First-principles data

r2SCAN+D3(BJ)-ATM gives the neutral Ga vacancy (V_Ga) (site 5 of 6) in orthorhombic As5 Ga6 In1 P2 [No. 44] (28-atom supercell, elemental reference states) a formation energy E_f of 4.24 eV.